amorphous InZnO_x (In/Zn = 5/1), O atom (bonded to 4 In at 2.07 to 2.28 Å), undefected host, quenched structure no. 2 by HSE06 on r2SCAN geometries (remark: such values missed their lab check; a learned potential made the glass) → oxygen-17 quadrupolar coupling C_Q 4.11 MHz
amorphous In-Ga-Zn oxide (In:Ga:Zn = 10:1:1), O atom (bonded to 4 In at 2.10 to 2.35 Å), defect-free, quenched sample 3 by HSE06 on r2SCAN geometries (remark: such values missed their lab check; a learned potential made the glass) → oxygen-17 quadrupolar coupling C_Q -2.48 MHz
amorphous In-Ga-Zn-O (In:Ga:Zn = 3:1:2), O atom (bonded to 4 In at 2.13 to 2.39 Å), undefected host, quenched structure no. 1 by HSE06 on r2SCAN geometries (remark: such values missed their lab check; a learned potential made the glass) → oxygen-17 quadrupolar coupling C_Q -2.26 MHz
amorphous In-Ga-Zn oxide (In:Ga:Zn = 2:1:1), O atom (bonded to 2 In, 1 Ga and 1 Zn; 2.50 Å from the defect) at interstitial H (charge -1; as H on metal; nearest metals Ga at 1.9 Å, In at 2.0 Å, Zn at 2.5 Å, In at 3.0 Å and In at 3.1 Å) by LAK on r2SCAN geometries (remark: such values missed their lab check; a learned potential made the glass; usually not the lowest form at this charge) → oxygen-17 quadrupolar coupling C_Q 1.65 MHz
amorphous InGaZnO4 of low density (5.53 g/cm³), O atom (bonded to 1 In, 1 Ga and 2 Zn at 1.84 to 2.18 Å), defect-free, quenched sample 6 by LAK on r2SCAN geometries (remark: such values missed their lab check; a learned potential made the glass) → oxygen-17 quadrupolar coupling C_Q -3.02 MHz
amorphous In-Ga-Zn-O (In:Ga:Zn = 4:2:3), O atom (bonded to 2 In and 2 Zn; 3.06 Å from the defect) at an O vacancy holding one H (charge -1; as H on metal; the missing O was bonded to 2 In and 1 Zn; nearest metals In at 1.7 Å, In at 2.1 Å, Zn at 2.1 Å, In at 3.4 Å and In at 3.5 Å) by LAK on r2SCAN geometries (remark: such values missed their lab check; a learned potential made the glass; metals trap two of the electrons, and in HSE06 such forms are almost never as stable as charge +1) → oxygen-17 quadrupolar coupling C_Q 1.70 MHz
amorphous In-Ga-Zn oxide (In:Ga:Zn = 5:1:6), O atom (bonded to 2 In and 2 Zn; 3.38 Å from the defect) at an O vacancy holding two H (charge 0; as two H on metals; the missing O was bonded to 1 In, 1 Ga and 1 Zn; nearest metals Zn at 1.9 Å, Ga at 1.9 Å, In at 2.3 Å, Zn at 3.4 Å and Zn at 3.5 Å) by r²SCAN (remark: such values missed their lab check; a learned potential made the glass; the sign means little, as η is near 1) → oxygen-17 quadrupolar coupling C_Q 3.43 MHz, quadrupolar asymmetry parameter ηQ 0.93
amorphous GaZnO_x (Ga/Zn = 1/1), O atom (bonded to 2 Ga and 1 Zn at 1.83 to 2.05 Å) (the lower in coupling of 2 such), undefected host, quenched structure no. 1 by r²SCAN (remark: such values missed their lab check; a learned potential made the glass) → oxygen-17 quadrupolar coupling C_Q 4.92 MHz, quadrupolar asymmetry parameter ηQ 0.21